Computed values

Our DFT code (PBE) with saddles run on silver alloyed with 0.2% antimony (Σ5(100) twist GBs, grain size d = 80 nm) finished: activation energy of silver at the annealed coverage = 0.502 eV, solute left in the grains = 0.198 at%, segregation energy = -0.133 eV
PBE saddles and defect formation energies, linear in coverage run on silver alloyed with 0.6% scandium and having 42 nm grains with Σ5(310) boundaries finished: activation energy of silver at the annealed coverage = 0.820 eV
PBE saddles and defect formation energies, linear in coverage run on silver alloyed with 1% copper and having 200 nm grains with Σ5(310) boundaries finished: activation energy of silver at the annealed coverage = 0.519 eV
Our DFT code (PBE) with saddles run on silver alloyed with 0.6% calcium and having 25 nm grains with Σ5(310) boundaries finished: activation energy of silver at the annealed coverage = 0.925 eV, solute left in the grains = 0.075 at%, segregation energy = -0.957 eV
VASP (PBEsol) with Borisov's relation run on silver alloyed with 0.08% copper and having 40 nm grains with Σ5(310) boundaries finished: activation energy of silver at the annealed coverage = 0.328 eV, solute left in the grains = 0.069 at%, segregation energy = -0.227 eV
VASP (PBEsol) with Borisov's relation run on silver alloyed with 0.53% phosphorus and having 25 nm grains with Σ5(310) boundaries finished: activation energy of silver at the annealed coverage = 0.798 eV, solute left in the grains = 0.022 at%, segregation energy = -0.758 eV